Relaxed structures from a DFT study of the reaction O-H* + (O)2SiH(NMe2)* → (O)3SiH* + HNMe2 (later ligand exchange; following O-H* + SiH(NMe2)3 → O-SiH(NMe2)2* + HNMe2 and then O-H* + O-SiH(NMe2)2* → (O)2SiH(NMe2)* + HNMe2; the grafted Si is bonded to two O of the surface) on hydroxylated α-Al2O3(0001), with 15.3 bridging OH per nm²

They can include metastable forms, forms that only their symmetry keeps from distorting, and reference structures, such as a clean host or a free molecule. Many lattices were held, and may come from another functional. Learned potentials proposed many of the starting structures, and made any amorphous part.

A slab (49 Al, 2 C, 26 H, 1 N, 84 O and 1 Si atoms), relaxed in r2SCAN+rVV10 with the first 35 atoms held:
163
Lattice="12.5758 0 0 -6.2879 10.891 0 0 0 22.5" pbc="T T F"
Al 0.001 0 6
Al 8.085 1.556 6
Al 3.594 3.112 6
Al -0.897 4.668 6
Al 7.187 6.224 6
Al 2.696 7.78 6
Al -1.796 9.335 6
O 11.002 0.59 6.137
O 1.299 1.069 6.137
O 3.871 1.453 6.137
O 6.511 2.146 6.137
O 9.383 2.625 6.137
O -0.621 3.009 6.137
O 2.019 3.702 6.137
O 4.892 4.181 6.137
O 7.464 4.565 6.137
O -2.472 5.258 6.137
O 0.401 5.737 6.137
O 2.972 6.121 6.137
O 5.612 6.814 6.137
O -4.091 7.293 6.137
O -1.519 7.677 6.137
O 1.121 8.369 6.137
O 3.994 8.848 6.137
O 6.565 9.233 6.137
O -3.37 9.925 6.137
O -0.498 10.404 6.137
O 2.074 10.789 6.137
Al 5.391 1.038 7.002
Al 0.899 2.594 7.002
Al 8.984 4.149 7.002
Al 4.492 5.705 7.002
Al 0.001 7.261 7.002
Al -4.491 8.817 7.002
Al 3.594 10.373 7.002
Al 2.696 0.52 7.28
Al 10.779 2.073 7.277
Al 6.288 3.63 7.28
Al 1.799 5.187 7.279
Al -2.695 6.743 7.276
Al 5.39 8.299 7.28
Al 0.901 9.855 7.279
O 4.279 0.069 8.282
O 6.788 0.56 8.278
O 9.598 0.931 8.276
O -0.214 1.62 8.274
O 2.297 2.116 8.282
O 5.109 2.49 8.283
O 7.867 3.178 8.28
O 10.375 3.671 8.268
O 0.619 4.045 8.28
O 3.378 4.729 8.285
O 5.887 5.222 8.278
O 8.697 5.599 8.272
O -1.115 6.291 8.274
O 1.399 6.783 8.278
O 4.204 7.149 8.282
O 6.972 7.848 8.273
O -3.089 8.342 8.273
O -0.278 8.712 8.28
O 2.474 9.4 8.279
O 4.99 9.894 8.273
O -4.771 10.27 8.276
Al -0.906 4.663 9.137
Al 7.184 6.225 9.14
Al -1.792 9.337 9.149
Al 8.087 1.553 9.153
Al 3.599 3.104 9.161
Al 2.695 7.781 9.16
Al -6.287 10.889 9.151
Al 5.393 1.038 9.614
Al 0.89 2.588 9.605
Al 8.973 4.149 9.604
Al 4.489 5.704 9.611
Al -0.001 7.269 9.599
Al -4.486 8.825 9.602
Al 3.591 10.37 9.608
O -0.644 3.23 10.429
O 0.199 5.642 10.449
O 5.809 6.706 10.446
O 8.314 7.19 10.443
O 3.803 8.734 10.446
O 6.571 9.467 10.446
O 8.36 0.12 10.459
O 11.188 0.477 10.458
O 1.114 0.968 10.465
O 3.878 1.682 10.471
O 6.692 2.038 10.473
O 9.189 2.52 10.46
O 2.213 3.583 10.476
O 4.692 4.085 10.494
O 7.46 4.793 10.461
O -2.295 5.149 10.452
O 2.953 6.31 10.475
O -1.515 7.904 10.455
O 1.313 8.225 10.489
O -3.175 9.816 10.462
O -0.67 10.294 10.468
Al 1.746 5.155 11.321
Al 2.703 0.518 11.383
Al 10.774 2.069 11.375
Al 6.289 3.645 11.395
Al -2.687 6.749 11.372
Al 5.406 8.319 11.372
Al 0.927 9.835 11.389
Al 12.556 0.024 11.729
Al 8.055 1.579 11.723
Al -0.948 4.682 11.701
Al 7.195 6.266 11.696
Al 2.717 7.759 11.744
Al -1.799 9.355 11.716
Al 3.577 3.144 11.755
O 0.585 4.198 12.485
O 4.296 7.368 12.549
O 6.951 0.424 12.615
H 4.843 0.593 12.647
O 9.6 1.105 12.557
O -0.428 1.553 12.616
O 2.463 1.982 12.619
H 0.316 2.182 12.624
O 5.123 2.674 12.583
O 7.65 3.11 12.627
O 10.512 3.554 12.596
O 6.029 5.17 12.588
O 8.719 5.772 12.553
O -1.32 6.213 12.609
H 4.656 6.466 12.614
H -0.583 6.847 12.627
O 6.806 7.79 12.583
O -2.931 8.227 12.596
H 7.555 8.409 12.609
O -0.257 8.851 12.568
O 2.295 9.295 12.614
O 5.126 9.786 12.572
H 3.065 9.892 12.647
O -4.759 10.437 12.553
O -2.203 10.872 12.627
H 8.411 3.718 12.655
O 3.149 4.602 12.75
O 1.726 6.595 12.778
H 7.369 0.141 13.433
H 2.878 1.65 13.421
H -1.657 3.273 13.42
H -2.55 7.941 13.43
H 5.383 9.404 13.416
H 9.784 1.345 13.466
H 5.321 2.917 13.488
H 0.719 4.335 13.455
H 6.357 4.939 13.461
H 8.876 6.043 13.458
H -0.089 9.129 13.469
H -4.603 10.658 13.472
Si 2.577 5.666 13.824
H 3.604 6.286 14.686
N 1.429 4.914 14.919
H 0.124 6.553 14.93
H 2.644 3.233 15.219
C 0.53 5.817 15.628
C 1.984 3.89 15.793
H -0.31 5.255 16.055
H 1.182 3.273 16.216
H 1.032 6.347 16.455
H 2.56 4.315 16.631

A slab (49 Al, 2 C, 26 H, 1 N, 84 O and 1 Si atoms), relaxed in r2SCAN+rVV10 with the first 35 atoms held:
163
Lattice="12.5758 0 0 -6.2879 10.891 0 0 0 22.5" pbc="T T F"
Al 0.001 0 6
Al 8.085 1.556 6
Al 3.594 3.112 6
Al -0.897 4.668 6
Al 7.187 6.224 6
Al 2.696 7.78 6
Al -1.796 9.335 6
O 11.002 0.59 6.137
O 1.299 1.069 6.137
O 3.871 1.453 6.137
O 6.511 2.146 6.137
O 9.383 2.625 6.137
O -0.621 3.009 6.137
O 2.019 3.702 6.137
O 4.892 4.181 6.137
O 7.464 4.565 6.137
O -2.472 5.258 6.137
O 0.401 5.737 6.137
O 2.972 6.121 6.137
O 5.612 6.814 6.137
O -4.091 7.293 6.137
O -1.519 7.677 6.137
O 1.121 8.369 6.137
O 3.994 8.848 6.137
O 6.565 9.233 6.137
O -3.37 9.925 6.137
O -0.498 10.404 6.137
O 2.074 10.789 6.137
Al 5.391 1.038 7.002
Al 0.899 2.594 7.002
Al 8.984 4.149 7.002
Al 4.492 5.705 7.002
Al 0.001 7.261 7.002
Al -4.491 8.817 7.002
Al 3.594 10.373 7.002
Al 2.695 0.518 7.277
Al 10.779 2.075 7.28
Al 6.29 3.63 7.276
Al 1.796 5.189 7.279
Al -2.694 6.742 7.278
Al 5.389 8.299 7.279
Al 0.9 9.854 7.279
O 4.277 0.066 8.276
O 6.789 0.558 8.278
O 9.599 0.932 8.279
O -0.218 1.626 8.284
O 2.295 2.115 8.274
O 5.11 2.485 8.271
O 7.871 3.176 8.279
O 10.385 3.666 8.28
O 0.613 4.044 8.282
O 3.374 4.733 8.279
O 5.889 5.226 8.271
O 8.701 5.598 8.274
O -1.111 6.29 8.282
O 1.399 6.785 8.281
O 4.208 7.156 8.277
O 6.968 7.846 8.275
O -3.096 8.339 8.271
O -0.281 8.713 8.276
O 2.479 9.403 8.282
O 4.989 9.896 8.279
O -4.778 10.268 8.275
Al 3.599 3.106 9.136
Al 7.186 6.221 9.145
Al -1.798 9.332 9.144
Al 12.574 0 9.153
Al 8.089 1.554 9.153
Al -0.9 4.667 9.16
Al 2.699 7.786 9.163
Al 5.393 1.033 9.604
Al 0.89 2.589 9.605
Al 8.982 4.146 9.609
Al 4.494 5.706 9.601
Al -0.001 7.267 9.606
Al -4.503 8.821 9.601
Al 3.593 10.375 9.616
O 3.867 1.674 10.447
O 4.709 4.066 10.441
O 8.286 7.187 10.446
O -1.53 7.907 10.443
O 8.362 0.122 10.465
O 11.186 0.488 10.473
O 1.107 0.96 10.456
O 6.698 2.03 10.462
O 9.203 2.523 10.471
O -0.595 3.247 10.502
O 2.189 3.582 10.466
O 7.458 4.787 10.453
O -2.281 5.138 10.455
O 0.225 5.631 10.47
O 2.973 6.352 10.45
O 5.795 6.699 10.458
O 1.305 8.251 10.476
O 3.801 8.743 10.471
O 6.557 9.458 10.457
O -3.19 9.816 10.451
O -0.685 10.296 10.465
Al 1.825 5.192 11.324
Al -2.721 6.74 11.347
Al 2.688 0.513 11.367
Al 10.789 2.089 11.408
Al 6.291 3.625 11.378
Al 5.386 8.299 11.387
Al 0.903 9.848 11.386
Al 12.547 0.02 11.723
Al 8.067 1.573 11.722
Al 3.582 3.116 11.693
Al -0.892 4.711 11.747
Al 7.15 6.24 11.714
Al -1.829 9.358 11.71
Al 2.666 7.779 11.761
O 3.181 4.648 12.541
O 8.694 5.761 12.543
O 4.233 7.315 12.546
O 6.937 0.435 12.603
H 4.818 0.604 12.639
O 9.609 1.118 12.577
O -0.414 1.542 12.638
O 2.436 2 12.582
O 5.111 2.648 12.556
O 7.658 3.097 12.621
O -2.009 3.576 12.632
H 8.407 3.719 12.644
O 6.033 5.102 12.601
H 3.91 5.288 12.613
O -1.369 6.268 12.553
H -0.701 6.977 12.567
O 6.763 7.765 12.615
O -2.977 8.237 12.577
H 7.526 8.37 12.632
O -0.289 8.857 12.557
O 2.261 9.314 12.635
O 5.134 9.779 12.603
O -4.769 10.438 12.551
O -2.227 10.881 12.616
H 0.363 2.123 12.696
O 1.615 6.633 12.664
H 3.024 9.92 12.66
O 0.603 4.437 12.807
H 7.32 0.152 13.437
H 2.838 1.671 13.391
H 6.437 4.812 13.424
H 8.888 6.001 13.449
H -2.619 7.949 13.42
H 5.504 9.489 13.442
H 9.762 1.384 13.484
H 5.26 2.921 13.462
H -1.587 3.303 13.453
H 4.392 7.469 13.478
H -0.114 9.079 13.472
H -4.589 10.654 13.467
Si 1.082 5.63 13.847
H 2.657 3.27 14.567
H 0.015 6.354 14.571
H 3.973 4.281 15.196
N 2.033 5.15 15.19
C 2.909 4.012 15.319
H 1.448 6.898 16.197
H 2.793 3.565 16.317
C 2.161 6.075 16.298
H 3.171 6.512 16.354
H 1.966 5.572 17.256

A slab (49 Al, 2 C, 26 H, 1 N, 84 O and 1 Si atoms), relaxed in r2SCAN+rVV10 with the first 35 atoms held:
163
Lattice="12.5758 0 0 -6.2879 10.891 0 0 0 22.5" pbc="T T F"
Al 0.001 0 6
Al 8.085 1.556 6
Al 3.594 3.112 6
Al -0.897 4.668 6
Al 7.187 6.224 6
Al 2.696 7.78 6
Al -1.796 9.335 6
O 11.002 0.59 6.137
O 1.299 1.069 6.137
O 3.871 1.453 6.137
O 6.511 2.146 6.137
O 9.383 2.625 6.137
O -0.621 3.009 6.137
O 2.019 3.702 6.137
O 4.892 4.181 6.137
O 7.464 4.565 6.137
O -2.472 5.258 6.137
O 0.401 5.737 6.137
O 2.972 6.121 6.137
O 5.612 6.814 6.137
O -4.091 7.293 6.137
O -1.519 7.677 6.137
O 1.121 8.369 6.137
O 3.994 8.848 6.137
O 6.565 9.233 6.137
O -3.37 9.925 6.137
O -0.498 10.404 6.137
O 2.074 10.789 6.137
Al 5.391 1.038 7.002
Al 0.899 2.594 7.002
Al 8.984 4.149 7.002
Al 4.492 5.705 7.002
Al 0.001 7.261 7.002
Al -4.49 8.817 7.002
Al 3.594 10.373 7.002
Al 2.695 0.52 7.277
Al 10.781 2.074 7.278
Al 6.289 3.633 7.28
Al 1.799 5.187 7.279
Al -2.694 6.742 7.279
Al 5.389 8.297 7.282
Al 0.899 9.855 7.277
O 4.275 0.068 8.273
O 6.79 0.563 8.274
O 9.601 0.933 8.275
O -0.214 1.616 8.274
O 2.297 2.111 8.272
O 5.107 2.489 8.276
O 7.87 3.182 8.279
O 10.379 3.679 8.278
O 0.619 4.04 8.269
O 3.377 4.737 8.282
O 5.89 5.227 8.277
O 8.703 5.602 8.285
O -1.116 6.288 8.278
O 1.398 6.782 8.278
O 4.204 7.152 8.288
O 6.971 7.843 8.283
O -3.093 8.336 8.277
O -0.284 8.709 8.274
O 2.479 9.402 8.278
O 4.99 9.89 8.276
O -4.774 10.263 8.278
Al 8.09 1.56 9.146
Al 3.592 3.11 9.148
Al -0.886 4.664 9.139
Al -1.794 9.337 9.136
Al 6.289 10.884 9.149
Al 7.184 6.22 9.154
Al 2.691 7.782 9.162
Al 5.389 1.047 9.602
Al 0.898 2.585 9.603
Al 8.986 4.158 9.611
Al 4.478 5.707 9.618
Al -0.001 7.254 9.606
Al -4.496 8.813 9.611
Al 3.594 10.364 9.605
O 8.365 0.13 10.448
O -0.642 3.217 10.426
O 2.212 3.578 10.445
O 0.209 5.618 10.446
O -0.683 10.304 10.441
O 11.187 0.468 10.458
O 1.113 0.956 10.46
O 3.874 1.675 10.459
O 6.697 2.039 10.464
O 9.197 2.525 10.46
O 4.71 4.076 10.461
O 7.47 4.795 10.467
O -2.28 5.158 10.498
O 2.944 6.34 10.49
O 5.795 6.697 10.471
O 8.307 7.19 10.476
O -1.515 7.895 10.467
O 1.298 8.265 10.453
O 3.794 8.734 10.467
O 6.559 9.448 10.464
O -3.183 9.811 10.46
Al 0.913 9.869 11.348
Al 2.699 0.517 11.384
Al 10.78 2.058 11.373
Al 6.292 3.636 11.389
Al 1.786 5.153 11.4
Al -2.674 6.749 11.403
Al 5.37 8.286 11.395
Al 12.555 0.008 11.716
Al 8.064 1.585 11.714
Al 3.575 3.134 11.713
Al -0.911 4.647 11.693
Al 7.178 6.249 11.722
Al 2.63 7.772 11.748
Al -1.812 9.36 11.687
O 0.631 4.147 12.486
O -0.26 8.912 12.535
O 6.946 0.443 12.599
H 4.822 0.606 12.642
O 9.603 1.094 12.554
O -0.422 1.533 12.611
O 2.457 1.989 12.597
H 0.323 2.164 12.623
O 5.116 2.663 12.567
O 7.668 3.101 12.626
O -2.035 3.538 12.607
O 3.158 4.652 12.603
O 6.059 5.115 12.613
H 3.884 5.298 12.649
O 8.734 5.788 12.584
O 4.186 7.312 12.566
O 6.755 7.763 12.631
O -2.897 8.211 12.611
H 7.486 8.406 12.647
O 2.262 9.322 12.613
O 5.132 9.773 12.603
H 3.037 9.91 12.635
O -4.765 10.423 12.564
O -2.209 10.867 12.617
H 8.428 3.708 12.654
O -1.192 6.188 12.699
O 1.462 6.688 12.65
H 7.381 0.147 13.405
H 2.841 1.724 13.437
H -1.606 3.236 13.414
H 6.456 4.822 13.437
H -0.17 9.32 13.399
H 5.501 9.49 13.443
H 9.775 1.355 13.459
H 5.264 2.942 13.472
H 0.708 4.367 13.454
H 8.848 6.084 13.488
H 4.329 7.52 13.49
H -2.532 8.005 13.476
H -4.609 10.705 13.467
Si 0.111 6.689 13.555
H -0.156 7.778 14.539
N 0.41 5.406 14.768
H 2.48 5.69 14.869
H -1.628 4.976 15.035
C 1.626 5.621 15.546
C -0.732 5.16 15.636
H 1.791 4.774 16.223
H 1.575 6.535 16.165
H -0.552 4.282 16.269
H -0.943 6.012 16.31

A slab (49 Al, 2 C, 26 H, 1 N, 84 O and 1 Si atoms), relaxed in r2SCAN+rVV10 with the first 35 atoms held:
163
Lattice="12.5758 0 0 -6.2879 10.891 0 0 0 22.5" pbc="T T F"
Al 0.001 0 6
Al 8.085 1.556 6
Al 3.594 3.112 6
Al -0.897 4.668 6
Al 7.187 6.224 6
Al 2.696 7.78 6
Al -1.796 9.335 6
O 11.002 0.59 6.137
O 1.299 1.069 6.137
O 3.871 1.453 6.137
O 6.511 2.146 6.137
O 9.383 2.625 6.137
O -0.621 3.009 6.137
O 2.019 3.702 6.137
O 4.892 4.181 6.137
O 7.464 4.565 6.137
O -2.472 5.258 6.137
O 0.401 5.737 6.137
O 2.972 6.121 6.137
O 5.612 6.814 6.137
O -4.091 7.293 6.137
O -1.519 7.677 6.137
O 1.121 8.369 6.137
O 3.994 8.848 6.137
O 6.565 9.233 6.137
O -3.37 9.925 6.137
O -0.498 10.404 6.137
O 2.074 10.788 6.137
Al 5.39 1.038 7.002
Al 0.899 2.594 7.002
Al 8.984 4.149 7.002
Al 4.492 5.705 7.002
Al 0.001 7.261 7.002
Al -4.49 8.817 7.002
Al 3.594 10.373 7.002
Al 2.696 0.52 7.279
Al 10.778 2.074 7.277
Al 6.289 3.631 7.28
Al 1.799 5.187 7.278
Al -2.696 6.742 7.278
Al 5.392 8.298 7.279
Al 0.9 9.856 7.278
O 4.278 0.068 8.282
O 6.788 0.559 8.277
O 9.598 0.93 8.275
O -0.213 1.621 8.274
O 2.298 2.117 8.282
O 5.108 2.489 8.281
O 7.867 3.177 8.276
O 10.377 3.671 8.267
O 0.618 4.046 8.28
O 3.376 4.733 8.286
O 5.886 5.224 8.277
O 8.698 5.6 8.275
O -1.114 6.291 8.274
O 1.4 6.783 8.281
O 4.203 7.151 8.281
O 6.974 7.847 8.274
O -3.089 8.34 8.275
O -0.278 8.711 8.282
O 2.476 9.4 8.281
O 4.991 9.893 8.274
O -4.77 10.269 8.274
Al -0.908 4.663 9.139
Al -6.284 10.889 9.144
Al 8.085 1.556 9.151
Al 3.602 3.107 9.16
Al 7.187 6.223 9.154
Al 2.696 7.781 9.153
Al -1.793 9.337 9.153
Al 5.395 1.038 9.615
Al 0.892 2.59 9.604
Al 8.972 4.149 9.608
Al 4.493 5.701 9.609
Al -0.007 7.271 9.6
Al -4.484 8.816 9.603
Al 3.59 10.374 9.606
O -0.639 3.232 10.431
O 5.801 6.713 10.441
O 6.574 9.468 10.444
O 8.361 0.116 10.459
O 11.19 0.477 10.457
O 1.117 0.969 10.461
O 3.878 1.679 10.473
O 6.693 2.035 10.468
O 9.196 2.515 10.452
O 2.215 3.584 10.474
O 4.687 4.08 10.485
O 7.46 4.788 10.457
O -2.29 5.148 10.454
O 0.204 5.646 10.45
O 2.963 6.325 10.486
O 8.301 7.187 10.456
O -1.52 7.902 10.46
O 1.31 8.233 10.491
O 3.806 8.737 10.453
O -3.178 9.814 10.464
O -0.675 10.292 10.467
Al 1.753 5.158 11.311
Al 5.418 8.311 11.347
Al 2.704 0.515 11.382
Al 10.776 2.073 11.375
Al 6.291 3.639 11.417
Al -2.7 6.744 11.383
Al 0.913 9.846 11.392
Al -0.016 0.032 11.712
Al 8.061 1.58 11.717
Al 3.583 3.131 11.749
Al -0.943 4.685 11.706
Al 7.17 6.231 11.729
Al 2.692 7.782 11.732
Al -1.806 9.351 11.721
O 0.599 4.208 12.484
O 8.716 5.762 12.544
O 4.28 7.335 12.533
O 6.943 0.429 12.6
O 9.605 1.094 12.555
O -0.422 1.552 12.612
O 2.46 1.982 12.619
H 0.324 2.178 12.622
O 5.115 2.675 12.606
O 7.658 3.091 12.611
O 10.524 3.551 12.599
O 6.057 5.111 12.605
H 5.164 5.484 12.626
O -1.321 6.213 12.613
H -0.59 6.855 12.63
O 6.779 7.778 12.596
O -2.943 8.226 12.598
H 7.546 8.378 12.622
O -0.262 8.85 12.569
O 2.288 9.306 12.626
O 5.154 9.782 12.592
H 3.037 9.928 12.65
O -4.764 10.438 12.556
O -2.207 10.871 12.629
H 4.835 0.597 12.661
H 8.386 3.731 12.676
O 3.181 4.608 12.741
O 1.732 6.603 12.778
H 7.323 0.174 13.445
H 2.893 1.661 13.416
H 5.341 3.081 13.448
H -1.644 3.268 13.423
H 4.452 7.649 13.423
H -2.583 7.932 13.439
H 5.572 9.487 13.407
H 9.77 1.365 13.459
H 0.743 4.325 13.454
H 8.84 5.944 13.476
H -0.098 9.127 13.473
H -4.604 10.699 13.464
Si 2.597 5.671 13.805
H 3.601 6.319 14.682
N 1.481 4.903 14.918
H 0.116 6.493 14.938
H 2.746 3.256 15.209
C 0.577 5.792 15.638
C 2.07 3.893 15.787
H -0.225 5.21 16.109
H 1.287 3.255 16.214
H 1.088 6.361 16.433
H 2.64 4.334 16.621

A slab (49 Al, 2 C, 26 H, 1 N, 84 O and 1 Si atoms), relaxed in r2SCAN+rVV10 with the first 35 atoms held:
163
Lattice="12.5758 0 0 -6.2879 10.891 0 0 0 22.5" pbc="T T F"
Al 0.001 0 6
Al 8.085 1.556 6
Al 3.594 3.112 6
Al -0.897 4.668 6
Al 7.187 6.224 6
Al 2.696 7.78 6
Al -1.796 9.335 6
O 11.002 0.59 6.137
O 1.299 1.069 6.137
O 3.871 1.453 6.137
O 6.511 2.146 6.137
O 9.383 2.625 6.137
O -0.621 3.009 6.137
O 2.019 3.702 6.137
O 4.892 4.181 6.137
O 7.464 4.565 6.137
O -2.472 5.258 6.137
O 0.401 5.737 6.137
O 2.972 6.121 6.137
O 5.612 6.814 6.137
O -4.091 7.293 6.137
O -1.519 7.677 6.137
O 1.121 8.369 6.137
O 3.994 8.848 6.137
O 6.565 9.233 6.137
O -3.37 9.925 6.137
O -0.498 10.404 6.137
O 2.074 10.788 6.137
Al 5.39 1.038 7.002
Al 0.899 2.594 7.002
Al 8.984 4.149 7.002
Al 4.492 5.705 7.002
Al 0.001 7.261 7.002
Al -4.49 8.817 7.002
Al 3.594 10.373 7.002
Al 2.696 0.519 7.279
Al 10.778 2.074 7.277
Al 6.289 3.631 7.281
Al 1.799 5.187 7.278
Al -2.696 6.742 7.277
Al 5.392 8.298 7.279
Al 0.899 9.856 7.278
O 4.278 0.069 8.284
O 6.788 0.558 8.278
O 9.598 0.93 8.277
O -0.214 1.62 8.274
O 2.298 2.117 8.282
O 5.108 2.489 8.282
O 7.867 3.177 8.278
O 10.376 3.67 8.268
O 0.618 4.046 8.279
O 3.376 4.733 8.286
O 5.886 5.224 8.279
O 8.698 5.6 8.275
O -1.115 6.291 8.274
O 1.4 6.784 8.281
O 4.203 7.152 8.281
O 6.973 7.847 8.276
O -3.09 8.34 8.277
O -0.279 8.711 8.283
O 2.475 9.4 8.282
O 4.991 9.893 8.276
O -4.77 10.269 8.275
Al -0.908 4.663 9.139
Al -6.284 10.889 9.145
Al 8.085 1.556 9.153
Al 3.601 3.106 9.16
Al 7.187 6.223 9.155
Al 2.696 7.781 9.154
Al -1.794 9.337 9.153
Al 5.394 1.038 9.615
Al 0.891 2.59 9.604
Al 8.972 4.149 9.609
Al 4.493 5.701 9.609
Al -0.008 7.27 9.601
Al -4.484 8.816 9.604
Al 3.59 10.374 9.606
O -0.639 3.231 10.43
O 0.204 5.646 10.45
O 5.801 6.712 10.442
O 6.574 9.467 10.447
O 8.361 0.116 10.462
O 11.189 0.475 10.46
O 1.116 0.969 10.462
O 3.878 1.678 10.474
O 6.692 2.034 10.47
O 9.196 2.515 10.454
O 2.215 3.584 10.472
O 4.687 4.08 10.486
O 7.46 4.788 10.46
O -2.291 5.148 10.454
O 2.963 6.325 10.485
O 8.3 7.187 10.459
O -1.52 7.902 10.461
O 1.309 8.233 10.492
O 3.806 8.737 10.455
O -3.179 9.814 10.466
O -0.676 10.293 10.47
Al 1.753 5.158 11.309
Al 5.417 8.311 11.348
Al 2.704 0.515 11.385
Al 10.775 2.072 11.376
Al 6.291 3.639 11.417
Al -2.701 6.743 11.386
Al 0.913 9.846 11.392
Al -0.016 0.031 11.714
Al 8.06 1.579 11.719
Al 3.584 3.131 11.748
Al -0.942 4.685 11.705
Al 7.169 6.231 11.73
Al 2.691 7.781 11.733
Al -1.807 9.351 11.722
O 0.601 4.206 12.481
O 8.716 5.761 12.545
O 4.279 7.335 12.533
O 6.945 0.428 12.605
O 9.605 1.095 12.559
O -0.422 1.553 12.613
O 2.459 1.985 12.619
H 0.326 2.177 12.619
O 5.114 2.673 12.607
O 7.658 3.09 12.613
O -2.051 3.551 12.599
O 6.057 5.109 12.607
H 5.164 5.481 12.628
O -1.319 6.213 12.613
H -0.588 6.854 12.628
O 6.778 7.777 12.6
O -2.942 8.225 12.601
H 7.545 8.376 12.623
O -0.262 8.85 12.57
O 2.287 9.304 12.627
O 5.155 9.78 12.597
H 3.038 9.925 12.65
O -4.765 10.439 12.56
O -2.208 10.87 12.63
H 4.834 0.595 12.661
H 8.386 3.73 12.674
O 3.184 4.611 12.736
O 1.729 6.6 12.777
H 7.336 0.166 13.443
H 2.889 1.668 13.419
H 5.341 3.081 13.447
H -1.643 3.27 13.423
H 4.45 7.652 13.422
H -2.576 7.932 13.439
H 5.583 9.479 13.404
H 9.766 1.373 13.461
H 0.753 4.307 13.451
H 8.841 5.943 13.477
H -0.097 9.128 13.473
H -4.603 10.702 13.466
Si 2.596 5.669 13.802
H 3.595 6.323 14.681
N 1.491 4.882 14.914
H 0.077 6.428 14.937
H 2.815 3.281 15.213
C 0.57 5.751 15.637
C 2.114 3.895 15.786
H -0.204 5.149 16.127
H 1.355 3.23 16.214
H 1.075 6.345 16.417
H 2.667 4.359 16.619

A slab (49 Al, 2 C, 26 H, 1 N, 84 O and 1 Si atoms), relaxed in r2SCAN+rVV10 with the first 35 atoms held:
163
Lattice="12.5758 0 0 -6.2879 10.891 0 0 0 22.5" pbc="T T F"
Al 0.001 0 6
Al 8.085 1.556 6
Al 3.594 3.112 6
Al -0.897 4.668 6
Al 7.187 6.224 6
Al 2.696 7.78 6
Al -1.796 9.335 6
O 11.002 0.59 6.137
O 1.299 1.069 6.137
O 3.871 1.453 6.137
O 6.511 2.146 6.137
O 9.383 2.625 6.137
O -0.621 3.009 6.137
O 2.019 3.702 6.137
O 4.892 4.181 6.137
O 7.464 4.565 6.137
O -2.472 5.258 6.137
O 0.401 5.737 6.137
O 2.972 6.121 6.137
O 5.612 6.814 6.137
O -4.091 7.293 6.137
O -1.519 7.677 6.137
O 1.121 8.369 6.137
O 3.994 8.848 6.137
O 6.565 9.233 6.137
O -3.37 9.925 6.137
O -0.498 10.404 6.137
O 2.074 10.788 6.137
Al 5.39 1.038 7.002
Al 0.899 2.594 7.002
Al 8.984 4.149 7.002
Al 4.492 5.705 7.002
Al 0.001 7.261 7.002
Al -4.49 8.817 7.002
Al 3.594 10.373 7.002
Al 2.695 0.519 7.279
Al 10.777 2.074 7.279
Al 6.291 3.63 7.28
Al 1.797 5.188 7.274
Al -2.695 6.743 7.277
Al 5.391 8.298 7.278
Al 0.9 9.856 7.277
O 4.275 0.07 8.283
O 6.787 0.558 8.278
O 9.599 0.931 8.279
O -0.216 1.621 8.283
O 2.296 2.115 8.284
O 5.109 2.489 8.282
O 7.868 3.176 8.279
O 10.38 3.665 8.278
O 0.612 4.042 8.283
O 3.376 4.726 8.28
O 5.891 5.224 8.279
O 8.701 5.597 8.278
O -1.12 6.292 8.271
O 1.4 6.784 8.275
O 4.213 7.157 8.266
O 6.974 7.847 8.277
O -3.094 8.341 8.274
O -0.284 8.714 8.276
O 2.478 9.404 8.279
O 4.99 9.894 8.278
O -4.774 10.27 8.278
Al -1.799 9.336 9.149
Al 8.086 1.554 9.153
Al 3.603 3.103 9.16
Al -0.917 4.666 9.155
Al 7.195 6.225 9.16
Al 2.706 7.79 9.153
Al 6.287 10.883 9.151
Al 5.393 1.036 9.616
Al 0.882 2.583 9.599
Al 8.974 4.148 9.617
Al 4.519 5.706 9.591
Al -0.015 7.28 9.59
Al -4.494 8.811 9.606
Al 3.591 10.371 9.616
O 0.186 5.629 10.415
O 2.997 6.341 10.409
O 5.802 6.717 10.445
O 8.361 0.115 10.465
O 11.189 0.481 10.472
O 1.115 0.969 10.468
O 3.871 1.685 10.474
O 6.689 2.034 10.47
O 9.196 2.514 10.46
O -0.607 3.235 10.487
O 2.192 3.582 10.477
O 4.672 4.086 10.484
O 7.454 4.786 10.462
O -2.285 5.134 10.468
O 8.298 7.183 10.46
O -1.528 7.899 10.451
O 1.31 8.233 10.466
O 3.801 8.738 10.467
O 6.566 9.464 10.457
O -3.182 9.81 10.459
O -0.68 10.289 10.465
Al 1.784 5.224 11.145
Al 2.702 0.505 11.356
Al 10.771 2.078 11.391
Al 6.28 3.639 11.412
Al -2.702 6.73 11.383
Al 5.391 8.304 11.376
Al 0.916 9.831 11.386
Al 12.556 0.022 11.722
Al 8.056 1.576 11.72
Al 7.155 6.229 11.737
Al -1.81 9.337 11.717
Al 3.564 3.162 11.765
Al -0.89 4.693 11.761
Al 2.659 7.724 11.763
O 4.248 7.31 12.545
O -4.757 10.433 12.55
O 6.94 0.421 12.599
H 4.878 0.559 12.63
O 9.6 1.104 12.57
O -0.418 1.547 12.636
H 0.309 2.19 12.623
O 5.104 2.683 12.606
O 7.647 3.091 12.612
O -2.033 3.556 12.614
O 6.029 5.109 12.604
H 5.128 5.472 12.643
O 8.704 5.755 12.55
O -1.329 6.235 12.602
O 1.607 6.499 12.555
H -0.581 6.859 12.623
O 6.767 7.773 12.612
O -2.953 8.224 12.598
H 7.535 8.37 12.627
O -0.267 8.846 12.554
O 2.263 9.267 12.638
O 5.146 9.782 12.611
O -2.193 10.869 12.62
O 2.505 1.943 12.666
H 8.369 3.738 12.676
O 0.598 4.324 12.727
H 3.035 9.86 12.67
O 3.106 4.6 12.755
H 3.104 1.516 13.297
H 7.317 0.153 13.441
H 5.359 3.117 13.426
H -1.633 3.264 13.437
H -2.577 7.921 13.429
H 5.553 9.462 13.421
H 9.743 1.389 13.473
H 8.836 5.944 13.48
H 4.373 7.521 13.471
H -0.077 9.064 13.468
H -4.588 10.688 13.457
Si 1.776 5.137 13.577
H 1.756 2.763 14.185
N 1.782 3.528 14.869
H 1.789 5.903 14.86
H 3.861 3.359 15.001
H -0.299 3.576 15.067
C 3.004 3.45 15.668
C 0.583 3.524 15.707
H 3.11 4.375 16.243
H 0.528 2.625 16.331
H 2.984 2.602 16.362
H 0.598 4.406 16.353
